{"compound": "PbBi3", "space_group": "R-3m", "system": "start: r²SCAN", "method": "G0W0@r²SCAN", "G0W0 electron lifetime at 2 eV [fs]": 8.2, "inelastic mean free path of electrons at 2 eV from one-shot GW [nm]": 10.2, "G0W0 hole lifetime at 2 eV [fs]": 10.0, "inelastic mean free path (IMFP) of 2 eV holes from G₀W₀ [nm]": 8.1, "inelastic mean free path of electrons at 5 eV from one-shot GW [nm]": 1.7}
{"compound": "AgCuHgZnBr6", "space_group": "P2", "method": "r²SCAN+rVV10", "cell volume per atom [Å³ per atom]": 29}